Relaxed structures from a DFT study of NiO(iPr-dad) adsorbed on Ni(111)

They can include metastable forms and reference structures, such as a clean host or a free molecule. Learned potentials proposed many of the starting structures, and made any amorphous part.

A slab (C8H16N2Ni101O, net moment 63.2 μB), relaxed in rev-vdW-DF2 with the first 50 atoms held:
128
Lattice="12.3637 0 0 -6.1818 10.7072 0 0 0 25" pbc="T T F"
Ni 0 0 6
Ni 2.473 0 6
Ni 4.946 0 6
Ni 7.418 0 6
Ni 9.891 0 6
Ni -1.236 2.141 6
Ni 1.236 2.141 6
Ni 3.709 2.141 6
Ni 6.182 2.141 6
Ni 8.655 2.141 6
Ni -2.473 4.283 6
Ni 0 4.283 6
Ni 2.473 4.283 6
Ni 4.946 4.283 6
Ni 7.418 4.283 6
Ni -3.709 6.424 6
Ni -1.236 6.424 6
Ni 1.236 6.424 6
Ni 3.709 6.424 6
Ni 6.182 6.424 6
Ni -4.946 8.566 6
Ni -2.473 8.566 6
Ni 0 8.566 6
Ni 2.473 8.566 6
Ni 4.946 8.566 6
Ni 0 1.428 8.019
Ni 2.473 1.428 8.019
Ni 4.946 1.428 8.019
Ni 7.418 1.428 8.019
Ni 9.891 1.428 8.019
Ni -1.236 3.569 8.019
Ni 1.236 3.569 8.019
Ni 3.709 3.569 8.019
Ni 6.182 3.569 8.019
Ni 8.655 3.569 8.019
Ni -2.473 5.71 8.019
Ni 0 5.71 8.019
Ni 2.473 5.71 8.019
Ni 4.946 5.71 8.019
Ni 7.418 5.71 8.019
Ni -3.709 7.852 8.019
Ni -1.236 7.852 8.019
Ni 1.236 7.852 8.019
Ni 3.709 7.852 8.019
Ni 6.182 7.852 8.019
Ni -4.946 9.993 8.019
Ni -2.473 9.993 8.019
Ni 0 9.993 8.019
Ni 2.473 9.993 8.019
Ni 4.946 9.993 8.019
Ni 1.236 0.713 10.03
Ni 3.71 0.713 10.03
Ni 6.183 0.717 10.029
Ni 8.653 0.705 10.026
Ni 11.122 0.712 10.046
Ni -0.012 2.846 10.046
Ni 9.885 2.847 10.011
Ni 2.47 2.858 10.028
Ni 4.945 2.857 10.024
Ni -1.232 5 10.01
Ni 1.242 4.999 10.021
Ni 3.714 5.001 10.025
Ni 8.64 5.003 10.05
Ni -0.002 7.135 10.027
Ni 2.476 7.144 10.027
Ni 4.95 7.14 10.027
Ni -3.709 9.276 10.031
Ni -1.238 9.274 10.033
Ni 1.235 9.273 10.027
Ni 6.183 9.273 10.032
Ni 7.418 2.874 10.071
Ni 6.201 4.987 10.056
Ni -2.488 7.128 10.053
Ni 7.434 7.128 10.051
Ni 3.709 9.303 10.071
Ni -2.424 4.313 11.939
Ni 2.477 0 12.034
Ni 1.249 2.142 12.025
Ni 3.693 2.138 12.028
Ni 6.135 2.127 12.019
Ni 8.569 2.077 12.018
Ni 0.036 4.294 12.008
Ni 2.476 4.288 12.027
Ni 4.917 4.282 12.016
Ni -1.223 6.439 12.016
Ni 1.24 6.43 12.028
Ni 3.697 6.431 12.021
Ni 6.158 6.444 12.007
Ni -4.943 8.57 12.028
Ni -2.478 8.569 12.032
Ni -0.01 8.553 12.034
Ni 2.466 8.563 12.036
Ni 4.942 8.567 12.035
Ni -6.144 10.684 12.02
Ni -1.256 10.699 12.033
Ni 1.183 10.657 12.011
Ni -1.192 2.155 12.087
Ni 7.381 4.294 12.241
Ni -3.707 6.426 12.209
Ni 3.711 10.691 12.159
O 9.869 1.61 13.328
Ni 9.145 3.262 13.941
N 7.782 4.587 14.085
C 8.45 5.875 14.135
H -0.204 4.049 14.189
H 4.927 4.876 14.371
H 5.921 2.538 14.457
C -2.562 5.735 14.641
H 7.865 6.697 14.575
N -2.105 4.517 14.849
H -1.969 6.626 14.873
H 5.813 6.276 15.025
H 0.107 6.292 15.131
C -0.702 4.256 15.18
C 6.85 4.345 15.234
C 5.594 5.21 15.187
C 6.495 2.868 15.343
H 7.392 2.231 15.424
H -1.116 2.149 15.506
C 0.029 5.433 15.815
C -0.602 2.981 16.009
H 0.453 2.701 16.142
H 7.438 4.63 16.129
H 1.055 5.123 16.058
H 5.044 5.116 16.136
H 5.871 2.697 16.233
H -0.465 5.755 16.746
H -1.054 3.128 17.002

A slab (C8H16N2Ni101O, net moment 63.1 μB), relaxed in rev-vdW-DF2 with the first 50 atoms held:
128
Lattice="12.3637 0 0 -6.1818 10.7072 0 0 0 25" pbc="T T F"
Ni 0 0 6
Ni 2.473 0 6
Ni 4.946 0 6
Ni 7.418 0 6
Ni 9.891 0 6
Ni -1.236 2.141 6
Ni 1.236 2.141 6
Ni 3.709 2.141 6
Ni 6.182 2.141 6
Ni 8.655 2.141 6
Ni -2.473 4.283 6
Ni 0 4.283 6
Ni 2.473 4.283 6
Ni 4.946 4.283 6
Ni 7.418 4.283 6
Ni -3.709 6.424 6
Ni -1.236 6.424 6
Ni 1.236 6.424 6
Ni 3.709 6.424 6
Ni 6.182 6.424 6
Ni -4.946 8.566 6
Ni -2.473 8.566 6
Ni 0 8.566 6
Ni 2.473 8.566 6
Ni 4.946 8.566 6
Ni 0 1.428 8.019
Ni 2.473 1.428 8.019
Ni 4.946 1.428 8.019
Ni 7.418 1.428 8.019
Ni 9.891 1.428 8.019
Ni -1.236 3.569 8.019
Ni 1.236 3.569 8.019
Ni 3.709 3.569 8.019
Ni 6.182 3.569 8.019
Ni 8.655 3.569 8.019
Ni -2.473 5.71 8.019
Ni 0 5.71 8.019
Ni 2.473 5.71 8.019
Ni 4.946 5.71 8.019
Ni 7.418 5.71 8.019
Ni -3.709 7.852 8.019
Ni -1.236 7.852 8.019
Ni 1.236 7.852 8.019
Ni 3.709 7.852 8.019
Ni 6.182 7.852 8.019
Ni -4.946 9.993 8.019
Ni -2.473 9.993 8.019
Ni 0 9.993 8.019
Ni 2.473 9.993 8.019
Ni 4.946 9.993 8.019
Ni 1.233 0.709 10.046
Ni 3.695 0.708 10.046
Ni 6.187 0.717 10.021
Ni 8.662 0.713 10.027
Ni -0.004 2.857 10.032
Ni 2.473 2.854 10.03
Ni 4.946 2.851 10.029
Ni 7.424 2.857 10.025
Ni 9.895 2.858 10.027
Ni 1.235 4.998 10.031
Ni 3.709 4.996 10.03
Ni 6.184 4.995 10.025
Ni 2.468 7.138 10.033
Ni 4.949 7.136 10.029
Ni -3.719 9.279 10.012
Ni -1.231 9.281 10.01
Ni 1.234 9.278 10.027
Ni 3.703 9.281 10.027
Ni 6.173 9.283 10.026
Ni 11.147 0.702 10.07
Ni -1.237 5.014 10.051
Ni 8.656 5.018 10.056
Ni -2.475 7.123 10.05
Ni -0.016 7.13 10.053
Ni 7.434 7.129 10.072
Ni -2.425 8.596 11.939
Ni 4.971 0.029 12.008
Ni 7.422 0.004 12.027
Ni 9.882 -0.001 12.034
Ni 6.185 2.146 12.028
Ni 8.651 2.131 12.021
Ni 11.125 2.142 12.034
Ni 1.234 2.189 12.022
Ni 3.713 2.156 12.027
Ni 0.003 4.285 12.027
Ni 2.473 4.29 12.035
Ni 4.933 4.275 12.029
Ni 7.401 4.262 12.017
Ni 9.893 4.255 12.007
Ni 1.234 6.422 12.031
Ni 3.69 6.416 12.033
Ni 6.145 6.395 12.021
Ni 4.874 8.547 12.011
Ni 7.32 8.528 12.019
Ni 0.018 8.575 12.015
Ni 2.455 8.568 12.033
Ni 2.504 0.037 12.089
Ni 12.348 0.015 12.155
Ni -1.236 6.427 12.209
Ni 8.645 6.387 12.243
O -4.792 9.876 13.328
Ni -3.73 8.423 13.944
C -1.813 6.517 14.136
N -3.262 6.581 14.088
H -1.553 10.649 14.203
H 7.932 3.96 14.375
H 6.398 5.986 14.461
H -1.392 5.6 14.575
C -1.259 7.757 14.643
H -0.191 7.826 14.875
N -2.086 8.761 14.852
H 9.588 4.033 15.03
H 0.555 9.796 15.126
C 8.554 4.374 15.191
C 8.428 5.894 15.237
C -1.614 10.107 15.189
C 6.97 6.32 15.346
H 6.864 7.415 15.428
H 2.535 0.084 15.532
C -0.225 10.153 15.816
C 3.515 0.113 16.03
H 6.199 0.489 16.063
H 8.198 3.943 16.14
H -3.396 6.263 16.132
H 3.797 1.166 16.171
H 6.512 5.864 16.237
H -0.186 9.56 16.744
H -2.759 10.345 17.02

A slab (C8H16N2Ni101O, net moment 63.8 μB), relaxed in rev-vdW-DF2 with the first 50 atoms held:
128
Lattice="12.3637 0 0 -6.1818 10.7072 0 0 0 25" pbc="T T F"
Ni 0 0 6
Ni 2.473 0 6
Ni 4.946 0 6
Ni 7.418 0 6
Ni 9.891 0 6
Ni -1.236 2.141 6
Ni 1.236 2.141 6
Ni 3.709 2.141 6
Ni 6.182 2.141 6
Ni 8.655 2.141 6
Ni -2.473 4.283 6
Ni 0 4.283 6
Ni 2.473 4.283 6
Ni 4.946 4.283 6
Ni 7.418 4.283 6
Ni -3.709 6.424 6
Ni -1.236 6.424 6
Ni 1.236 6.424 6
Ni 3.709 6.424 6
Ni 6.182 6.424 6
Ni -4.946 8.566 6
Ni -2.473 8.566 6
Ni 0 8.566 6
Ni 2.473 8.566 6
Ni 4.946 8.566 6
Ni 0 1.428 8.019
Ni 2.473 1.428 8.019
Ni 4.946 1.428 8.019
Ni 7.418 1.428 8.019
Ni 9.891 1.428 8.019
Ni -1.236 3.569 8.019
Ni 1.236 3.569 8.019
Ni 3.709 3.569 8.019
Ni 6.182 3.569 8.019
Ni 8.655 3.569 8.019
Ni -2.473 5.71 8.019
Ni 0 5.71 8.019
Ni 2.473 5.71 8.019
Ni 4.946 5.71 8.019
Ni 7.418 5.71 8.019
Ni -3.709 7.852 8.019
Ni -1.236 7.852 8.019
Ni 1.236 7.852 8.019
Ni 3.709 7.852 8.019
Ni 6.182 7.852 8.019
Ni -4.946 9.993 8.019
Ni -2.473 9.993 8.019
Ni 0 9.993 8.019
Ni 2.473 9.993 8.019
Ni 4.946 9.993 8.019
Ni 1.237 0.726 10.034
Ni 6.179 0.711 10.022
Ni 8.657 0.714 10.028
Ni 11.133 0.714 10.025
Ni 4.927 2.838 10.046
Ni 7.417 2.853 10.023
Ni 9.9 2.855 10.03
Ni -1.214 4.987 10.047
Ni 1.242 4.991 10.049
Ni 6.193 5 10.002
Ni 8.67 4.999 10.019
Ni -2.477 7.137 10.018
Ni -0.003 7.142 10.009
Ni 2.49 7.131 10.043
Ni -3.716 9.282 10.024
Ni -1.247 9.286 10.018
Ni 1.237 9.277 10.023
Ni 3.714 9.277 10.023
Ni 6.185 9.272 10.022
Ni 3.702 0.74 10.062
Ni 0.016 2.858 10.058
Ni 2.474 2.859 10.105
Ni 3.682 4.984 10.052
Ni 4.944 7.123 10.051
Ni 7.399 7.122 10.065
Ni 5.052 4.266 11.922
Ni 7.427 0.003 12.026
Ni 9.885 0.004 12.03
Ni 6.215 2.122 12.012
Ni 8.664 2.133 12.03
Ni 11.105 2.124 12.018
Ni -2.466 4.285 12.019
Ni 7.488 4.268 11.999
Ni -3.705 6.426 12.028
Ni -1.263 6.452 12.007
Ni 1.203 6.519 11.988
Ni -2.479 8.56 12.014
Ni -0.016 8.596 12.009
Ni 2.472 8.597 12.012
Ni 4.94 8.6 12.018
Ni 7.415 8.554 12.031
Ni -3.713 10.661 12.008
Ni -1.223 10.697 12.014
Ni 6.16 10.669 12.01
Ni 1.221 2.042 12.134
Ni -0.034 4.335 12.121
Ni 3.69 6.457 12.111
Ni 2.359 4.365 12.196
Ni 6.204 6.429 12.166
Ni 3.751 2.126 12.259
O 4.843 5.575 13.335
N 1.049 4.194 13.721
C 0.879 2.8 13.926
Ni 3.967 4.042 13.923
C 1.992 1.907 14.086
H 0.988 6.972 14.145
N 3.336 2.301 14.211
H -1.277 10.545 14.281
H -0.055 2.474 14.408
H 1.744 0.929 14.516
H 6.092 2.038 14.615
H -1.187 5.703 14.617
H 2.534 6.314 14.77
C 1.449 6.352 14.945
H -2.93 10.271 14.894
C 0.824 4.972 14.987
C 4.206 0.066 15.111
C 4.078 1.573 15.299
H -1.155 4.075 15.335
C -0.663 5.058 15.343
C 5.45 2.205 15.498
H 5.383 3.295 15.675
H 1.342 4.385 15.772
H 1.262 6.878 15.894
H -1.558 10.323 16.025
H 3.474 1.757 16.21
H -0.782 5.491 16.348
H 5.947 1.757 16.372

A slab (C8H16N2Ni101O, net moment 63.1 μB), relaxed in rev-vdW-DF2 with the first 50 atoms held:
128
Lattice="12.3637 0 0 -6.1818 10.7072 0 0 0 25" pbc="T T F"
Ni 0 0 6
Ni 2.473 0 6
Ni 4.946 0 6
Ni 7.418 0 6
Ni 9.891 0 6
Ni -1.236 2.141 6
Ni 1.236 2.141 6
Ni 3.709 2.141 6
Ni 6.182 2.141 6
Ni 8.655 2.141 6
Ni -2.473 4.283 6
Ni 0 4.283 6
Ni 2.473 4.283 6
Ni 4.946 4.283 6
Ni 7.418 4.283 6
Ni -3.709 6.424 6
Ni -1.236 6.424 6
Ni 1.236 6.424 6
Ni 3.709 6.424 6
Ni 6.182 6.424 6
Ni -4.946 8.566 6
Ni -2.473 8.566 6
Ni 0 8.566 6
Ni 2.473 8.566 6
Ni 4.946 8.566 6
Ni 0 1.428 8.019
Ni 2.473 1.428 8.019
Ni 4.946 1.428 8.019
Ni 7.418 1.428 8.019
Ni 9.891 1.428 8.019
Ni -1.236 3.569 8.019
Ni 1.236 3.569 8.019
Ni 3.709 3.569 8.019
Ni 6.182 3.569 8.019
Ni 8.655 3.569 8.019
Ni -2.473 5.71 8.019
Ni 0 5.71 8.019
Ni 2.473 5.71 8.019
Ni 4.946 5.71 8.019
Ni 7.418 5.71 8.019
Ni -3.709 7.852 8.019
Ni -1.236 7.852 8.019
Ni 1.236 7.852 8.019
Ni 3.709 7.852 8.019
Ni 6.182 7.852 8.019
Ni -4.946 9.993 8.019
Ni -2.473 9.993 8.019
Ni 0 9.993 8.019
Ni 2.473 9.993 8.019
Ni 4.946 9.993 8.019
Ni 3.706 0.716 10.03
Ni 6.179 0.719 10.029
Ni 8.658 0.711 10.027
Ni 2.474 2.849 10.033
Ni 7.42 2.848 10.027
Ni 9.894 2.85 10.032
Ni 0.002 2.851 10.031
Ni -1.235 4.995 10.028
Ni 1.239 4.996 10.03
Ni 3.716 4.995 10.048
Ni 6.184 4.988 10.029
Ni 8.656 5 10.028
Ni -2.471 7.141 10.021
Ni 0.005 7.141 10.027
Ni 2.485 7.128 10.045
Ni 4.951 7.129 10.013
Ni -1.24 9.285 10.026
Ni 1.232 9.282 10.021
Ni 3.706 9.281 10.011
Ni 6.193 9.284 10.047
Ni 1.224 0.703 10.051
Ni 11.142 0.703 10.05
Ni 4.947 2.879 10.073
Ni 7.417 7.156 10.069
Ni -3.729 9.271 10.058
Ni 4.894 8.591 11.944
Ni 2.498 0.019 12.014
Ni 4.951 0.005 12.032
Ni 7.41 0.006 12.027
Ni 9.873 0.013 12.014
Ni -1.234 2.143 12.029
Ni 1.231 2.145 12.028
Ni 3.709 2.144 12.04
Ni 6.184 2.139 12.036
Ni 8.661 2.129 12.033
Ni 7.466 4.234 12.01
Ni -2.458 4.274 12.03
Ni -0.008 4.282 12.033
Ni 2.432 4.26 12.022
Ni -3.669 6.412 12.013
Ni -1.224 6.421 12.021
Ni 1.22 6.423 12.024
Ni 6.261 6.365 12.022
Ni -2.449 8.572 12.011
Ni -0.01 8.571 12.029
Ni 2.431 8.576 12.006
Ni 3.66 6.435 12.088
Ni 4.938 4.269 12.164
Ni -4.921 8.585 12.237
Ni 6.181 10.705 12.194
O 4.972 5.915 13.337
Ni 5.721 7.541 13.967
N 7.066 8.881 14.097
C 6.393 10.16 14.12
H -3.163 7.108 14.159
H 2.68 8.315 14.178
H 0.793 0.287 14.541
C 5.031 10.025 14.602
H 10.612 0.21 14.807
N 4.581 8.808 14.831
H -3.45 9.477 14.9
C -3.635 7.339 15.133
C -4.236 8.735 15.147
H 2.358 10.575 15.079
C 3.178 8.544 15.164
H 7.958 6.575 15.331
H 3.607 6.447 15.532
C 2.442 9.729 15.778
H -2.854 7.255 15.903
C 3.087 7.285 16.018
H 1.417 9.418 16.028
H 2.035 7.001 16.159
C -4.798 9.041 16.54
H -5.223 10.052 16.61
H 2.936 10.069 16.703
H 6.782 8.316 16.808
H 3.54 7.455 17.008
H -3.989 8.965 17.28
